Compound; Space group; Method; Remark; Result
Mn2Ir; #123; r²SCAN; -; "largest atomic moment 3.91 μB; magnetisation 0.00 T; size of the spin polarisation at Fermi level 0.00 %; lead of parallel spins over the best other order -273 meV per magnetic atom"
CrAu7Bi; Cm; r²SCAN; -; "largest atomic moment 3.77 μB; magnetisation 0.00 T; size of the spin polarisation at Fermi level 0.00 %; lead of parallel spins over the best other order -54 meV per magnetic atom"
CoGaNbS4; Pm; r2SCAN+rVV10; -; "largest atomic moment 2.09 μB; lead of parallel spins over the best other order -145 meV per magnetic atom"
BaFe2O3(OH)2·9H2O; #2; r2SCAN+U+rVV10; -; "largest atomic moment 3.69 μB; magnetisation 0.00 T; lead of parallel spins over the best other order -236 meV per magnetic atom"
Li8Mn3Si4O15; Cm; r2SCAN+U; the magnetic order is undecided; "largest atomic moment 3.90 μB; magnetisation 0.18 T; lead of parallel spins over the best other order -173.9 meV per magnetic atom"
LaMnF6; #2; r2SCAN+U; -; "largest atomic moment 3.25 μB; magnetisation 0.00 T; lead of parallel spins over the best other order -16 meV per magnetic atom"
YNiNbO5; #55; r2SCAN+U; -; "largest atomic moment 1.66 μB; magnetisation 0.00 T; lead of parallel spins over the best other order -4 meV per magnetic atom"
Cr2Si5O12; #2; r2SCAN+U; -; "largest atomic moment 2.93 μB; magnetisation 0.00 T; lead of parallel spins over the best other order -322.7 meV per magnetic atom"
MnSc2O4; Fd-3m; r2SCAN+U; -; "largest atomic moment 4.12 μB; magnetisation 0.00 T; lead of parallel spins over the best other order -6 meV per magnetic atom"
AlMo(BO3)2; R32; r2SCAN+U; -; "largest atomic moment 1.79 μB; magnetisation 0.00 T; lead of parallel spins over the best other order -9 meV per magnetic atom"
YVCo3; #225; r²SCAN; the magnetic order is undecided; "largest atomic moment 2.21 μB; magnetisation 0.27 T; size of the spin polarisation at Fermi level 39 %"
La2Mn3Pd9P4Te3; #174; GGA-PBEsol; -; "largest atomic moment 3.69 μB; magnetisation 0.00 T; size of the spin polarisation at Fermi level 0.00 %; lead of parallel spins over the best other order -64 meV per magnetic atom"
MoMnC; #14; r²SCAN; -; "largest atomic moment 2.81 μB; magnetisation 0.00 T; size of the spin polarisation at Fermi level 0.00 %; lead of parallel spins over the best other order -69 meV per magnetic atom"
Hf2Zr2Mn6InGa; P-3m1; r²SCAN; -; "largest atomic moment 3.50 μB; magnetisation 0.00 T; size of the spin polarisation at Fermi level 0.00 %; lead of parallel spins over the best other order -21.7 meV per magnetic atom"
FeInGaAlO6; #156; r2SCAN+U; -; "largest atomic moment 3.74 μB; magnetisation 0.00 T; lead of parallel spins over the best other order -262 meV per magnetic atom"
YV6W; Pmmn; r²SCAN; the magnetic order is undecided; "largest atomic moment 1.29 μB; magnetisation 0.00 T; size of the spin polarisation at Fermi level 1 %"